Simulation summary

formula & symmetry & case & theory & remark & result \\
\hline
second transition state in the aqueous cleavage of the B-O bond of B(OH)2-OSi(OH)3 (a cluster model of borosilicate glass) by water (helped by NH3) & - & 3 further explicit waters, etchant at 1 mol/L, associative path; at this point: B-O breaks & ωB97M-V/SMD//B3LYP-D4 & - & WBI of the B–O bond to the leaving group 0.27; IAO charge on the central B atom 0.90 e; q_IAO(leaving O) -0.99 e \\
shorted FeCAP made of (001)-oriented Pca21 ZrO2 and (0001)-oriented, nitrogen-terminated WN electrodes & - & 8 cation planes thick, NiAs-type WN strained to fit the film, abrupt single-domain model, polarization counted from cubic fluorite & PBEsol in Quantum ESPRESSO on r²SCAN+rVV10 geometries & the same calculation in HSE06 missed its lab check; the electrode is strained by up to 6.8%; an electrode reconstructed & electron injection barrier at the electrode from which the polarization points away 1.04 eV; EC − EF at the interface that the polarisation points towards 2.60 eV; hole barrier Φh at the interface with negative bound polarization charge 2.84 eV; hole injection barrier at the electrode to which the polarization points 1.28 eV \\
amorphous In-Ga-Zn oxide (In:Ga:Zn = 2:3:1) & - & O atom (bonded to 1 In and 3 Ga at 1.94 to 2.20 Å), defect-free, quenched sample 2 & HSE06 on r²SCAN geometries & such values missed their lab check; a learned potential made the glass & electric quadrupole coupling constant C_Q of the O-17 nucleus 2.15 MHz \\
bare Cu2O(111) surface & - & ordered monolayer of the thiol C12H10S (R-SH → RS* + H*, R = biphenyl-4-yl, H* on a surface anion), 4.84 molecules per nm², 3 per cell & rev-vdW-DF2 & not checked against measurements; a non-stoichiometric surface may be more stable; the molecules pull a cation off the surface, and may etch it & average reaction energy per adsorbate (uncoated surface and gas as reference, negative = favourable) -2.16 eV; monolayer formation energy per unit area from the uncoated surface and the gas (negative if favourable) -10.4 eV/nm² \\
SiCO glass without hydrogen (carbon content 9 at.%, represented by Si42C10O64) & - & reaction Si-C + H2O → Si-OH + H-C of one molecule with one Si-C bond, mean over 3 typical bonds & PBE0-D3(BJ) on r²SCAN+rVV10 geometries & the same calculation in r2SCAN+rVV10 missed its lab check on reaction energies; the glass is a bond-switching model & reaction energy ΔE referenced to the isolated molecule and the bare glass, negative if favorable 0.74 eV \\
amorphous SiO2 surface with OH at an areal density of 4.1 nm⁻² & - & surface O atom (bonded to Si, and to O of the adsorbate; accepting an H bond from O; 2.0 Å below the adsorbate-free surface's top heavy atom) beside adsorbed atomic O, coverage 0.69 per nm² & PBEsol ΔSCF on r²SCAN+rVV10 geometries & its lab check passed, but had no case like this; one small patch, and a learned potential made the glass; the surface is metastable, as it has a lower form; a bond of the surface opens; less sure, as electrons probably drifted into a level that the hole pulls down & O 1s XPS binding energy referred to the vacuum level of the surface before adsorption and calibrated to a single measured peak 539.41 eV; O 1s binding energy shift relative to the substrate peak 1.25 eV \\
the reaction HCl* + O* → OH* + Cl* on Si-terminated C54-TiSi2(111) & - & - & optB88-vdW//rev-vdW-DF2 & the same calculation in rev-vdW-DF2 missed its lab check; a lower minimum lies just before the saddle; the top lies below the separated reactants or products & activation barrier with respect to the separately adsorbed reactants -0.03 eV \\
Ru (0001), bare & - & reaction Ru(tmm)(CO)3 → C7H5O3Ru* + H* (by C-H scission; Ru(tmm)(CO)3 = tricarbonyl(trimethylenemethane)ruthenium) at a full inhibitor layer of HCOOH (bound by HCOOH → CHO2* + ½ H2; 7.6 per nm²), 1.57 nm² cell, gas at 10 Pa & transition-state theory on r²SCAN+rVV10 & not checked against measurements; a higher saddle may lie on the way; an unconfirmed saddle; the inhibitors move aside, over an unknown barrier; with estimated vibrations & lg(A/s⁻¹) for the forward reaction of the adsorbed reactant, T = 250 °C 12.5; log k (base 10, k in s⁻¹) for the surface reaction from the adsorbed state at 250 °C -16.6 \\
amorphous oxide with a metal composition of In:Ga:Zn = 4:1:1 & - & O atom (bonded to 2 In and 1 Ga; 2.82 Å from the defect) at an O vacancy holding one H (charge +1; as H on metal; the missing O was bonded to 4 In; nearest metals In at 2.0 Å, In at 2.3 Å, In at 2.6 Å, In at 2.6 Å and In at 3.5 Å) & HSE06 on r²SCAN geometries & such values missed their lab check; a learned potential made the glass & electric quadrupole coupling constant C_Q of the O-17 nucleus 4.91 MHz \\
gas-phase ion-pair formation e⁻ + GeH(OMe) → GeH⁻ + OCH3⁺ (rearranged) + e⁻ & - & - & PBE0-D3(BJ)//ωB97X-D3(BJ) & not checked against measurements & Eth (thermochemical, 0 K) 9.75 eV \\
a-Ga-Zn-O (cation ratio Ga:Zn = 1:5) & - & Zn atom (neighbours O at 1.93, 2.01, 2.14 and 2.18 Å; nearest metal Zn at 2.96 Å; 2.03 Å from the defect) at an O vacancy (charge +1; the missing O was bonded to 4 Zn; nearest metals Zn at 2.0 Å, Zn at 2.0 Å, Zn at 2.1 Å, Zn at 2.2 Å and Zn at 2.8 Å) & HSE06 on r²SCAN geometries & a learned potential made the glass; it may ionize in a larger cell; this form is never the stable one in HSE06 & s-orbital spin population in the atom's PAW sphere 0.005 electrons; p component of the local spin magnetization in the PAW sphere 0.004 electrons; l = 2 spin population in the atom's PAW augmentation sphere 0.007 electrons \\
diamond-cubic germanium & Fd-3m, #227 & Au interstitial, charge +1, no free-carrier scattering, 1e20 defects/cm³ & r²SCAN + T-matrix and Boltzmann transport & this method missed its lab check on dopants that give free carriers; rough, as an atom is too loosely held to be harmonic & loss of lattice thermal conductivity (LTC) at 300 K 58 %; defect-induced thermal resistivity at 300 K 23 m K/kW \\
InGaZnO4 (amorphous, low density, 5.24 g/cm³) & - & O atom (of a hydroxyl; neighbours Zn at 2.20 Å (which has 4 O), In at 2.21 Å (5 O), In at 2.26 Å (5 O); H at 0.975 Å; 0.97 Å from the defect) at interstitial H (charge +1; as a hydroxyl; nearest metals Zn at 2.6 Å, In at 2.6 Å, In at 2.7 Å, Zn at 2.9 Å and Zn at 3.1 Å) & LAK ΔSCF on r²SCAN geometries & a learned potential made the glass; without the cell's charged background, about 0.2 eV higher per unit of positive charge & O 1s binding energy relative to the average for oxygen in the defect-free film 2.19 eV \\
dissociative electron attachment to gas-phase AlH2(PH3) yielding H⁻ and AlH(PH3) & - & - & ωB97M-V//ωB97X-D3(BJ) & not checked against measurements & Eth (thermochemical, 0 K) 1.46 eV \\
a free-standing (101) film of 5 cation layers cut from tetragonal (P42/nmc) HfO2 & - & indexed on a 3.6 × 3.6 × 5.2 Å cell, 1×2 cell, bare & r²SCAN+rVV10 & not checked against measurements; it may have no barrier to the lower form; only metastable & mean surface M–(μ_2-O) bond distance 2.04 Å; average Bader charge on surface O atoms bonded to 2 cations -1.28 e; mean surface M–(μ_3-O) bond distance 2.19 Å; average Bader charge on surface O atoms bonded to 3 cations -1.34 e; mean surface M–(μ_4-O) bond distance 2.20 Å; average Bader charge on surface O atoms bonded to 4 cations -1.34 e \\
bare NiAl(110) surface & - & S atom (bonded to 2 Ni and 2 Al of the surface) of reacted COS (split into CO (on Ni) and S (on Al and Ni)), coverage 1.08 per nm² & RPBE ΔSCF on r²SCAN+rVV10 geometries & its lab check passed, but had no case like this; other products may be lower & S 2p3/2 binding energy (referenced to the Fermi level, calibrated to one measured line) 161.53 eV \\